## the reaction CH3CHC* → CH2CHC* + H* on Al-terminated θ-CuAl2(001)
harmonic transition-state theory on optB88-vdW//rev-vdW-DF2 results
remark: the same calculation in rev-vdW-DF2 missed its lab check on barriers
log10 of the rate constant of the forward reaction in s⁻¹ at 200 °C: 3.8
log10 of the rate constant of the forward reaction in s⁻¹ at 300 °C: 5.3
log10 of the rate constant of the forward reaction in s⁻¹ at 400 °C: 6.4
log10(k$_{rev}$/s⁻¹) at 300 °C, per site at unit coverages: 5.7